- gallium zinc oxide (amorphous, 1 Ga per 1 Zn), Ga atom (bonded to 5 O; to 4 O without the defect; 3.88 Å from the defect) at interstitial H (charge -1; as H on metal; nearest metals Ga at 1.5 Å, Zn at 2.1 Å, Ga at 2.7 Å, Zn at 2.9 Å and Ga at 3.1 Å): r²SCAN (remark: such values missed their lab check; a learned potential made the glass; usually not the lowest form at this charge; includes a lasting rearrangement of the glass) ⁷¹Ga QCC (C_Q) -11.8 MHz, quadrupolar asymmetry parameter η$_{Q}$ 0.60
- gallium zinc oxide (amorphous, 5 Ga per 1 Zn), Ga atom (bonded to 4 O; 1.81 Å from the defect) at an O vacancy (charge +2; the missing O was bonded to 2 Ga and 1 Zn; nearest metals Ga at 1.8 Å, Zn at 2.4 Å, Ga at 2.5 Å, Ga at 3.2 Å and Ga at 3.5 Å): HSE06 on r2SCAN geometries (remark: such values missed their lab check; a learned potential made the glass) ⁷¹Ga QCC (C_Q) -28.9 MHz
- In-Ga-Zn oxide (amorphous, 1:4:1 metal atomic ratio), Ga atom (bonded to 5 O at 1.87 to 2.06 Å), pristine structure from quench run 5: r2SCAN with semicore states (remark: such values missed their lab check; a learned potential made the glass) ⁷¹Ga QCC (C_Q) 22.0 MHz
- gallium zinc oxide (amorphous, 2 Ga per 1 Zn), Ga atom (bonded to 4 O at 1.81 to 1.88 Å) (the higher in coupling of 2 such), pristine structure from quench run 5: r2SCAN with semicore states (remark: such values missed their lab check; a learned potential made the glass; the sign means little, as η is near 1) ⁷¹Ga QCC (C_Q) 15.3 MHz
- amorphous In-Ga oxide (In:Ga = 1:1), Ga atom (bonded to 3 O and 1 H; to 4 O without the defect; 1.75 Å from the defect) at an O vacancy holding two H (charge +2; as one H on metal and a hydroxyl; the missing O was bonded to 3 Ga; nearest metals Ga at 1.9 Å, Ga at 2.0 Å, Ga at 2.4 Å, In at 3.3 Å and Ga at 3.3 Å): LAK on r2SCAN geometries (remark: such values missed their lab check; a learned potential made the glass) ⁷¹Ga QCC (C_Q) 26.9 MHz
- indium gallium oxide (amorphous, 1 In per 2 Ga), Ga atom (bonded to 5 O at 1.85 to 2.08 Å), pristine structure from quench run 4: LAK on r2SCAN geometries (remark: such values missed their lab check; a learned potential made the glass) ⁷¹Ga QCC (C_Q) -11.5 MHz
- amorphous In-Ga oxide (In:Ga = 1:5), Ga atom (bonded to 4 O; 2.67 Å from the defect) at interstitial H (charge -1; as H on metal; nearest metals Ga at 1.6 Å, Ga at 1.7 Å, Ga at 2.7 Å, Ga at 3.1 Å and Ga at 3.1 Å): r²SCAN (remark: such values missed their lab check; a learned potential made the glass; usually not the lowest form at this charge) ⁷¹Ga QCC (C_Q) 17.5 MHz, quadrupolar asymmetry parameter η$_{Q}$ 0.53
- In-Ga-Zn oxide (amorphous, 2:3:1 metal atomic ratio), Ga atom (bonded to 4 O; 2.57 Å from the defect) at an O vacancy holding two H (charge +2; as one H on metal and a hydroxyl; the missing O was bonded to 2 In and 1 Ga; nearest metals Ga at 1.8 Å, In at 2.1 Å, In at 2.5 Å, Ga at 2.9 Å and Zn at 3.1 Å): HSE06 on r2SCAN geometries (remark: such values missed their lab check; a learned potential made the glass) ⁷¹Ga QCC (C_Q) -11.3 MHz
- amorphous Ga$_{2}$O$_{3}$, Ga atom (bonded to 5 O; to 4 O without the defect; 3.72 Å from the defect) at an O vacancy holding one H (charge +1; as H on metal; the missing O was bonded to 3 Ga; nearest metals Ga at 1.7 Å, Ga at 2.1 Å, Ga at 2.3 Å, Ga at 3.3 Å and Ga at 3.3 Å): HSE06 on r2SCAN geometries (remark: such values missed their lab check; a learned potential made the glass) ⁷¹Ga QCC (C_Q) -18.6 MHz
- amorphous In-Ga oxide (In:Ga = 2:1), Ga atom (bonded to 5 O; 3.88 Å from the defect) at an O vacancy holding one H (charge -1; as H on metal; the missing O was bonded to 1 In and 2 Ga; nearest metals In at 1.5 Å, Ga at 2.1 Å, Ga at 2.1 Å, In at 3.2 Å and Ga at 3.4 Å): HSE06 on r2SCAN geometries (remark: such values missed their lab check; a learned potential made the glass; the structure isn't a minimum in HSE06; it may ionize in a larger cell; metals trap two of the electrons, and in HSE06 such forms are almost never as stable as charge +1) ⁷¹Ga QCC (C_Q) 15.3 MHz
- amorphous In-Ga-Zn oxide (In:Ga:Zn = 1:3:6), Ga atom (bonded to 4 O; 3.61 Å from the defect) at interstitial H (charge +1; as a hydroxyl; nearest metals Ga at 2.5 Å, Zn at 2.6 Å, In at 3.0 Å, Zn at 3.0 Å and Zn at 3.1 Å): r²SCAN (remark: such values missed their lab check; a learned potential made the glass) ⁷¹Ga QCC (C_Q) 17.8 MHz, quadrupolar asymmetry parameter η$_{Q}$ 0.70